First-principles data

According to LAK, Rb substituting for Sr in SrH4N2 [Fddd] (1 in 4) (remark: doubtful) has a net spin moment of the cell of 1 μB.

At the r2SCAN level, a Sb-for-Fe substitution (Sb_Fe) in K2FeGeTe4 [I-42m] (1 in every 4 substituted) shows a net spin moment of the cell of 11 μB and a largest spin moment on one atom of 3.450 μB.

According to r2SCAN, a N-for-O substitution (N_O) (3-fold site) in Sr2InSbO6 [C2/m] (1 in every 18 substituted) has a net spin moment of the cell of 1 μB and a largest spin moment on one atom of 0.715 μB.

At the PBEsol+SOC level, a Ce-for-Ba substitution (Ce_Ba) in K2NiF4-type Ba2ZrO4 (1 in every 10 substituted) (remark: doubtful: the moment doesn't fit the electron count, so bands are partly filled on this k-mesh) shows a net spin moment of the cell of 1.02 μB, a largest spin moment on one atom of 0.896 μB and a largest orbital moment on one atom, in size of 0.744 μB.

According to PBEsol, a Ga-for-Co substitution (Ga_Co) in cobalt chromite (CoCr2O4) [I4_1/amd] (1 in every 4 substituted) (remark: doubtful: the moment doesn't fit the electron count, so bands are partly filled on this k-mesh) has a net spin moment of the cell of 15.82 μB and a largest spin moment on one atom of 2.781 μB.

At the r2SCAN level, a neutral Li-on-Nb antisite in Li3NbO4 [Pmn21] (32-atom cell) shows a net spin moment of the cell of 4 μB and a largest spin moment on one atom of 1.045 μB.

At the AM05 level, a N-for-O substitution (N_O) (site 2 of 3) in Sr2TiPbO6 [P2_1/c] (1 in every 24 substituted) shows a net spin moment of the cell of 1 μB and a largest spin moment on one atom of 0.787 μB.

At the r2SCAN level, an As-for-O substitution (As_O) (4-fold site) in orthorhombic lanthanum yttrium oxide [Pnma] (1 in every 24 substituted) shows a net spin moment of the cell of 1 μB and a largest spin moment on one atom of 0.476 μB.

According to AM05, a Ni-for-B substitution (Ni_B) (next to 1 As and 3 P) in B7P2As3Sb2 [R3m] (1 in every 28 substituted) (remark: doubtful: the moment doesn't fit the electron count, so bands are partly filled on this k-mesh) has a net spin moment of the cell of 0.623 μB and a largest spin moment on one atom of 0.226 μB.

According to r2SCAN, a Cd-for-Pb substitution (Cd_Pb) (6-fold site) in red lead (Pb3O4) [P4_2/mbc] (1 in every 12 substituted) (remark: doubtful: the moment doesn't fit the electron count, so bands are partly filled on this k-mesh) has a net spin moment of the cell of 1.665 μB and a largest spin moment on one atom of 0.143 μB.

According to GAM, C substituting for N (site 5 of 7) in Hf5ZrVN7 [R3m] (4.76% C) (remark: doubtful) has a net spin moment of the cell of 4.314 μB.

According to PBEsol, a neutral In vacancy (site 1 of 2) in In4GaAlN6 [P3] (36-atom cell) has a net spin moment of the cell of 3 μB and a largest spin moment on one atom of 0.541 μB.